* BaCaZnP2 (space group Cmc21): optB86b-vdW+U mean electron effective mass 0.32 electron masses
* GaScY2N4 (space group #12): PBEsol mean electron effective mass 0.27 electron masses
* Ba2PdPH (space group P21/m): mTASK mean electron effective mass 0.76 electron masses
* GaCrSe3 (space group #11), sheet, 2-layer: rVV10 mean electron effective mass 0.36 electron masses
* CdZnMg2S4 (space group #8): TASK (remark: doubtful: the differences between the cells may be largely numerical noise or rounding) mean electron effective mass 0.30 electron masses
* Bi2ZnO4 (space group #12): HSE12s+SOC mean electron effective mass 0.56 electron masses
* MgTl2SiTe4 (space group I-42m): AM05 mean electron effective mass 0.38 electron masses
* BiCuSrSe3 (space group #11): r2SCAN+SOC mean electron effective mass 0.34 electron masses
* Ni2TiHfSi2 (space group #160): GAM mean electron effective mass 0.79 electron masses
* Hg3ZnCd6Se2Te8 (space group #6): AK13 mean electron effective mass 0.12 electron masses
* hexagonal NiSrO3: TASK mean electron effective mass 1.61 electron masses
* post-perovskite SnCaO3: mBEEF mean electron effective mass 0.37 electron masses
* Li2Ba2SbBi (space group P-6m2): HSE06 mean electron effective mass 0.35 electron masses
* Ti3FeRu5Si3 (space group Imm2): r2SCAN+rVV10 (remark: doubtful: the gap is so narrow that the bands may be inverted) mean electron effective mass 0.44 electron masses
* ZnCu2SiS3Se (space group #8): r2SCAN mean electron effective mass 0.21 electron masses
* Y2CBr2 (space group #166): LDA (VWN) mean electron effective mass 0.47 electron masses